DFT results

RhNi3 [No. 59]; PBEsol (remark: without LO-TO splitting); highest Γ-point phonon frequency 284 cm-1
MgNi2Cu3 [No. 166]; EAM (force field) (remark: doubtful: it relaxed to a cell whose proportions differ from the given one's by over 8%; without LO-TO splitting); highest Γ-point phonon frequency 364 cm-1
Ta5W4Ru [No. 123]; PBEsol (remark: without LO-TO splitting); highest Γ-point phonon frequency 215 cm-1
TiNb3CN3 [No. 160]; SevenNet-0 (machine-learned potential) (remark: without LO-TO splitting); highest Γ-point phonon frequency 544 cm-1
ordered In0.2Al0.8N [No. 82]; PET-OMat-S (machine-learned potential) (remark: without LO-TO splitting); highest Γ-point phonon frequency 694 cm-1
Rb2ZnAsH [No. 11]; PBEsol (remark: without LO-TO splitting); highest Γ-point phonon frequency 1290 cm-1
Rh3Sn4 [C2/m]; SevenNet-l3i5 (machine-learned potential) (remark: without LO-TO splitting); highest Γ-point phonon frequency 206 cm-1
CaYS2 [No. 123]; PBEsol (remark: without LO-TO splitting); highest Γ-point phonon frequency 303 cm-1
MgCdSeTe [R3m]; PET-MAD-S 1.6 (machine-learned potential) (remark: without LO-TO splitting); highest Γ-point phonon frequency 260 cm-1
CsIF [I4/mmm]; PBEsol+D3 (remark: without LO-TO splitting); highest Γ-point phonon frequency 261 cm-1
NbMo [Pm-3m]; PBEsol (remark: without LO-TO splitting); highest Γ-point phonon frequency 258 cm-1
ScBi2AlO6 [No. 14]; PBEsol (remark: without LO-TO splitting); highest Γ-point phonon frequency 659 cm-1
Ag4Zn5 [No. 139]; PET-OMat-S (machine-learned potential) (remark: without LO-TO splitting); highest Γ-point phonon frequency 164 cm-1
Cr2Co [No. 139]; MEAM (force field) (remark: doubtful: it relaxed to a cell whose proportions differ from the given one's by over 8%; without LO-TO splitting); highest Γ-point phonon frequency 183 cm-1
Mn4Al3 [No. 139]; PET-OMat-S (machine-learned potential) (remark: without LO-TO splitting); highest Γ-point phonon frequency 401 cm-1
Fe3Ga2 [No. 166]; PBEsol (remark: without LO-TO splitting); highest Γ-point phonon frequency 316 cm-1